First-principles data

compound; system; method; remark; isotropic component of the germanium-73 hyperfine tensor [MHz]; ⁷³Ge axial hyperfine parameter b (defined by A∥ = a + 2b) [MHz]
zinc-blende SiGe; N dopant on a Si site (NSi), an ordered alloy, charge 0, spin 1/2, about Td symmetry, nucleus: Ge with 1 N at 2.13 Å and 3 Si at 2.44 Å, with the most spin, mean of 4 alike; PBEsol on HSE06 geometries; the isotropic part lacks core polarization; -31.3; -3.06